When an inhibitor layer of trimethoxy(propyl)silane (bound by Si(nPr)(OMe)3 + H* → SiC5H13O2* + CH4O) on amorphous WO3 slab with a surface OH density of 4.1 per nm², modeling the native oxide on tungsten (simulation cell cross-section 1.46 nm²) is calculated with r2SCAN+rVV10 (remark: this method missed its lab check on layers' densities and losses; one patch of a glass that a learned potential made), the reaction energy per additional molecule on increasing the coverage from 0 to 0.7 nm⁻² is -0.96 eV, the reaction energy per additional molecule on increasing the coverage from 0.7 to 1.4 nm⁻² is -0.61 eV, the reaction energy per additional molecule on increasing the coverage from 1.4 to 2 nm⁻² is -0.72 eV and the reaction energy per additional molecule on increasing the coverage from 2 to 2.7 nm⁻² is 0.34 eV.

We ran r2SCAN+rVV10 on rev-vdW-DF2 geometries on an ordered monolayer of the silanetriol C6H8O3Si (O-H* + R-Si(OH)3 → O-Si(OH)2R* + H2O, R = phenyl) on silanol-terminated alpha-quartz SiO2(0001) (9.7 OH nm⁻², all geminal) (remark: not checked against measurements; the silanes aren't cross-linked; a small difference, which magnifies errors; at one density or more, includes a rearrangement of the surface) and found that its ΔE_rxn per additional molecule for a coverage change from 3.25 to 4.87 nm⁻² (exothermic if negative) is -1.2 eV.

We ran BEEF-vdW on rev-vdW-DF2 geometries on an ordered monolayer of the alkyne C14H26 (R-C≡CH → RCC* + ½ H2, R = dodecyl) on clean copper (100) surface (remark: not checked against measurements; a small difference, which magnifies errors) and found that its ΔE_rxn per additional molecule for a coverage change from 3.94 to 4.51 nm⁻² (exothermic if negative) is -1.2 eV and its ΔE_rxn per additional molecule for a coverage change from 4.51 to 5.26 nm⁻² (exothermic if negative) is -1.9 eV.

We ran optB88-vdW on rev-vdW-DF2 geometries on an ordered monolayer of the carboxylic acid C12H24O2 (R-COOH → RCOO* + H*, R = undecyl, H* on a surface anion) on bare anatase TiO2(101) (remark: not checked against measurements; a small difference, which magnifies errors) and found that its ΔE_rxn per additional molecule for a coverage change from 2.58 to 3.45 nm⁻² (exothermic if negative) is -2.6 eV and its ΔE_rxn per additional molecule for a coverage change from 3.45 to 5.17 nm⁻² (exothermic if negative) is -2.6 eV.

We ran r2SCAN+rVV10 on an inhibitor layer of aniline (bound by aniline → C6H6N* + H*) on unpassivated a-HfO2 slab without adsorbates (simulation cell cross-section 1.19 nm²) (remark: this method missed its lab check on layers' densities and losses; one patch of a glass that a learned potential made) and found that its reaction energy per additional molecule on increasing the coverage from 0 to 0.8 nm⁻² is -2.03 eV, its reaction energy per additional molecule on increasing the coverage from 0.8 to 1.7 nm⁻² is -2.08 eV and its reaction energy per additional molecule on increasing the coverage from 1.7 to 2.5 nm⁻² is -0.92 eV.

When an inhibitor layer of butanal (bound by butanal + H* → C4H9O*) on β-Si3N4(0001) with 6.0 × 10¹⁴ cm⁻² OH and 6.0 × 10¹⁴ cm⁻² NH (simulation cell cross-section 1.50 nm²) is calculated with ωB97M-V//r2SCAN+rVV10 (remark: r2SCAN+rVV10 missed its lab check on layers' densities and losses; the slab has a lower form; this layer may not form), the reaction energy per additional molecule on increasing the coverage from 4 to 4.7 nm⁻² is -0.70 eV, the reaction energy per additional molecule on increasing the coverage from 4.7 to 5.3 nm⁻² is -0.98 eV, the reaction energy per additional molecule on increasing the coverage from 5.3 to 6 nm⁻² is -0.64 eV and the reaction energy per additional molecule on increasing the coverage from 6 to 6.7 nm⁻² is 3.84 eV.

We ran rev-vdW-DF2 on an ordered monolayer of the amine C12H27N (R-NH2 → RNH2*, R = dodecyl) on clean alpha-Al2O3 (0001) (remark: not checked against measurements; a small difference, which magnifies errors) and found that its ΔE_rxn per additional molecule for a coverage change from 2.56 to 3.41 nm⁻² (exothermic if negative) is -2.3 eV and its ΔE_rxn per additional molecule for a coverage change from 3.41 to 5.11 nm⁻² (exothermic if negative) is -1.7 eV.

When an ordered monolayer of the carboxylic acid C12H24O3 (R-COOH → RCOO* + ½ H2, R = 11-hydroxyundecyl) on bare Mo(110) is calculated with r2SCAN+rVV10 on rev-vdW-DF2 geometries (remark: not checked against measurements; a small difference, which magnifies errors; at one density or more, a carboxylate has bent over, and binds through its carbon too), the ΔE_rxn per additional molecule for a coverage change from 3.58 to 4.09 nm⁻² (exothermic if negative) is -2.7 eV and the ΔE_rxn per additional molecule for a coverage change from 4.09 to 4.77 nm⁻² (exothermic if negative) is -2.8 eV.

When an ordered monolayer of the alkyne C10H18 (R-C≡CH → RCC* + ½ H2, R = octyl) on clean TiN(100) is calculated with optB88-vdW on rev-vdW-DF2 geometries (remark: not checked against measurements; a small difference, which magnifies errors), the ΔE_rxn per additional molecule for a coverage change from 3.20 to 3.74 nm⁻² (exothermic if negative) is -1.5 eV and the ΔE_rxn per additional molecule for a coverage change from 3.74 to 4.48 nm⁻² (exothermic if negative) is -1.4 eV.

When an inhibitor layer of benzotriazole (bound by benzotriazole → C6H5N3*) on bare W(110) (1.48 nm² cell) is calculated with rev-vdW-DF2//r2SCAN+rVV10 (remark: r2SCAN+rVV10 missed its lab check on layers' densities and losses; sensitive to the site), the reaction energy per additional molecule on increasing the coverage from 0 to 0.7 nm⁻² is -5.50 eV, the reaction energy per additional molecule on increasing the coverage from 0.7 to 1.3 nm⁻² is -5.67 eV, the reaction energy per additional molecule on increasing the coverage from 1.3 to 2 nm⁻² is -4.48 eV and the reaction energy per additional molecule on increasing the coverage from 2 to 2.7 nm⁻² is -2.45 eV.

When an ordered monolayer of the phosphonic acid C18H39O3P (R-PO(OH)2 → RPO3H* + ½ H2, R = octadecyl) on bare Ag(111) is calculated with rev-vdW-DF2 (remark: not checked against measurements; a small difference, which magnifies errors), the ΔE_rxn per additional molecule for a coverage change from 3.47 to 3.97 nm⁻² (exothermic if negative) is -2.6 eV and the ΔE_rxn per additional molecule for a coverage change from 3.97 to 4.63 nm⁻² (exothermic if negative) is -2.3 eV.

When an inhibitor layer of p-toluidine (bound by toluidine → C7H8N* + ½ H2) on pristine Ru(0001) (simulation cell cross-section 1.57 nm²) is calculated with RPBE//r2SCAN+rVV10 (remark: r2SCAN+rVV10 missed its lab check on layers' densities and losses), the reaction energy per additional molecule on increasing the coverage from 0 to 0.6 nm⁻² is -0.38 eV, the reaction energy per additional molecule on increasing the coverage from 0.6 to 1.3 nm⁻² is -0.09 eV, the reaction energy per additional molecule on increasing the coverage from 1.3 to 1.9 nm⁻² is 0.13 eV and the reaction energy per additional molecule on increasing the coverage from 1.9 to 2.5 nm⁻² is 1.50 eV.

We ran r2SCAN+rVV10 on rev-vdW-DF2 geometries on an ordered monolayer of the phosphonic acid C11H25O4P (R-PO(OH)2 → RPO3H* + ½ H2, R = 11-hydroxyundecyl) on clean cobalt (0001) surface (remark: not checked against measurements; a small difference, which magnifies errors) and found that its ΔE_rxn per additional molecule for a coverage change from 3.17 to 3.81 nm⁻² (exothermic if negative) is -3.3 eV and its ΔE_rxn per additional molecule for a coverage change from 3.81 to 4.76 nm⁻² (exothermic if negative) is -2.7 eV.